{"formula": "aminated (001) surface of monoclinic HfO2 with 3.8 bridging NH2 and 3.8 bridging OH groups per nm²", "case": "surface Hf atom (bonded to 5 O and N, and to S of the adsorbate; 1.3 Å below the adsorbate-free surface's top heavy atom) beside intact adsorbed H2S, surface coverage 0.95 nm⁻²", "xc": "r²SCAN+rVV10", "remark": "the surface is metastable, as it has a lower form", "smallest bonded Hf–O distance [angstrom]": 1.99, "longest Hf-O bond distance [angstrom]": 2.22, "bond length d(Hf-N) [angstrom]": 2.21, "hafnium–sulfur bond distance to the adsorbate [angstrom]": 3.07}